compound, case, method, remark, ΔBE(Co 2p3/2) vs. the substrate peak [eV]
pristine Co(0001), "surface Co atom (bonded to 9 Co, and to Cl of the adsorbate; level with the adsorbate-free surface's top heavy atom; one of 3 alike) beside the adsorbed product of the step WCl5 → WCl4* + Cl*, surface coverage 1.19 nm⁻²", RPBE ΔSCF on r2SCAN+rVV10 geometries, "its lab check passed, but had no case like this; the program warned about the relaxation's electronic state; the product may have lower forms; about the mean of a spin-split line", -0.23